Computed values

CrN3Sr2 in P-1 | r2SCAN meta-GGA | single-crystal elastic constant C45 -1.5 GPa | single-crystal elastic constant C46 0.8 GPa | single-crystal elastic constant C56 -6.4 GPa
Ca2Ir3Al9 in Cmcm | r2SCAN meta-GGA | single-crystal elastic constant C44 73.8 GPa | single-crystal elastic constant C55 70.3 GPa | single-crystal elastic constant C66 72.2 GPa
FNaO12P3Sr3Y in P-3 | r2SCAN meta-GGA | single-crystal elastic constant C11 141 GPa | single-crystal elastic constant C12 53.9 GPa | single-crystal elastic constant C13 45.3 GPa | single-crystal elastic constant C33 167 GPa | single-crystal elastic constant C44 33.0 GPa | single-crystal elastic constant C14 5.0 GPa
Eu2I2O in Ibam | r²SCAN+rVV10 | single-crystal elastic constant C11 32.9 GPa | single-crystal elastic constant C12 29.7 GPa | single-crystal elastic constant C13 22.1 GPa | single-crystal elastic constant C22 60.7 GPa | single-crystal elastic constant C23 15.4 GPa | single-crystal elastic constant C33 76.0 GPa